Zn on Si's site in α-quartz SiO2 in P3221 (charge -1, spin 1/2, about C2 symmetry, nucleus: Zn with 4 O at 1.84 to 1.86 Å, part of the defect, 1.84 Å from the atom with the most spin) was studied in HSE06 (remark: the isotropic part lacks core polarization), where its isotropic hyperfine coupling constant of ⁶⁷Zn equals -64.4 MHz and its axial component (A∥ − A$_{iso}$)/2 of the ⁶⁷Zn hyperfine tensor equals -17.7 MHz.
Within r²SCAN on HSE06 geometries, Zn on Ga's site in InGaZnO4 in P2/m (Ga and Zn ordered in rows, charge +1, spin 1, about Cs symmetry, nucleus: Zn with 5 O at 1.93 to 2.18 Å, part of the defect, 2.07 Å from the atom with the most spin) (remark: a mean over unlike nuclei or directions; the isotropic part lacks core polarization) is found to have an isotropic hyperfine coupling constant of ⁶⁷Zn of -29.4 MHz and an axial component (A∥ − A$_{iso}$)/2 of the ⁶⁷Zn hyperfine tensor of 3.21 MHz.
Within DD-PBE0 on HSE06 geometries, a H–vacancy defect pair (H$_\text{i}$–V$_\text{Zn}$) in zinc(II) oxide (ZnO) (charge +1, spin 1, about Cs symmetry, nucleus: Zn with 4 O at 1.94 to 2.01 Å, 2.01 Å from the atom with the most spin, mean of 2 alike, the lower in isotropic coupling's size of 2 such) (remark: the isotropic part lacks core polarization) is found to have an isotropic hyperfine coupling constant of ⁶⁷Zn of -9.54 MHz and an axial component (A∥ − A$_{iso}$)/2 of the ⁶⁷Zn hyperfine tensor of -0.96 MHz.
Within HSE06, Zn at a substitutional site in silicon (Si) (charge -1, spin 1/2, about Cs symmetry, nucleus: Zn with 4 Si at 2.35 to 2.50 Å, part of the defect, 2.5 Å from the atom with the most spin) (remark: the isotropic part lacks core polarization) is found to have an isotropic hyperfine coupling constant of ⁶⁷Zn of -15.7 MHz and an axial component (A∥ − A$_{iso}$)/2 of the ⁶⁷Zn hyperfine tensor of 10.6 MHz.